Simulation summary

r²SCAN+U and HSE06 gives trirutile Cr₂TeO₆ a strongest infrared line of 528 cm-1, a strongest infrared line's intensity of 2527 km/mol, a total infrared intensity of 7378 km/mol and a highest polar longitudinal frequency of 811 cm-1.

r²SCAN+rVV10 gives rhombohedral potassium hexachlorocadmate (R3̄c) (calculated at 300 K) a lattice thermal conductivity of 0.68 W/(m K), an isotopically pure lattice thermal conductivity of 0.68 W/(m K), a lattice thermal conductivity in 100 nm grains of 0.63 W/(m K), a lattice thermal diffusivity of 0.47 mm²/s, an isochoric heat capacity of 1.44 MJ/(m³ K) and a heat capacity weighted anharmonic linewidth percent of frequency of 6.3.

HSE06+SOC predicts that electrons in La2AlN3 (C2/c) has a Seebeck coefficient at 900 K (doping 1e+18 per cm³) of -684 μV/K, a Seebeck coefficient at 900 K (doping 1e+19 per cm³) of -486 μV/K, a Seebeck coefficient at 900 K (doping 1e+20 per cm³) of -291 μV/K and a Seebeck coefficient at 900 K (doping 1e+21 per cm³) of -120 μV/K.

r2SCAN predicts that hexagonal Ca₃(BO₃)As (P6₃/mmc) has a volume of 17 Å³ per atom.

r2SCAN predicts that rhombohedral Cs₂CaTa₆Cl₁₈ (R3̄) (remark: without LO-TO splitting) has a top optical phonon of 336 cm⁻¹.

r²SCAN+SOC predicts that DyPt3B (P4mm) (remark: The undoped crystal's own electrons and holes change the coefficient by 10 μV/K or more up to 10²¹ per cm³ at 300 K, up to 10²¹ at 600 K and up to 10²¹ at 900 K, and the second set's often at heavier doping and lower temperature too. Those values, of which some even have their sign reversed, hang on the overlap, and on giving electrons and holes the same relaxation time. r2SCAN can close a real gap. In the DFT code and without spin-orbit coupling, HSE06 gives these bands no gap) has a undoped conductivity over relaxation time (a, 300 K) of 300 ×10¹⁸ per Ω m s, a undoped conductivity over relaxation time (a, 600 K) of 300 ×10¹⁸ per Ω m s, a undoped conductivity over relaxation time (a, 900 K) of 310 ×10¹⁸ per Ω m s, a undoped conductivity over relaxation time (c, 300 K) of 410 ×10¹⁸ per Ω m s, a undoped conductivity over relaxation time (c, 600 K) of 410 ×10¹⁸ per Ω m s and a undoped conductivity over relaxation time (c, 900 K) of 420 ×10¹⁸ per Ω m s.

r²SCAN+SOC gives orthorhombic Sr₂BiAlS₅ (Cmc2₁) a undoped conductivity over relaxation time (900 K) of 6.8e-05 ×10¹⁸ per Ω m s.

r²SCAN+U and HSE06 gives CaVSb2O8 (Cmmm) a static permittivity of 22.